{"formula": "low-density a-InGaZnO4 model with ρ = 4.75 g·cm⁻³", "case": "Ga atom (bonded to 4 O at 1.83 to 1.87 Å), quenched, defect-free, sample ID 3", "xc": "HSE06 on r2SCAN geometries", "remark": "such values missed their lab check; a learned potential made the glass", "nuclear quadrupole coupling constant C_Q of ⁷¹Ga [MHz]": -11.6}